Simulation summary

Calculations on the gas-phase dissociative ionization e⁻ + SiEt → Si + C2H5⁺ + 2 e⁻ with ωB97M-V//ωB97X-D3(BJ) (remark: not checked against measurements) yield a thermochemical threshold energy at 0 K of 10.83 eV.